DFT results

Formula, Symmetry, Method, net spin moment [μB per atom]
BeMnAlO4, Imma, r2SCAN+U, 0.00